Simulation summary

AsO10P4Ta (Pc) / PBE / mean distance from the As site to its 2 nearest neighbours 1.822 Å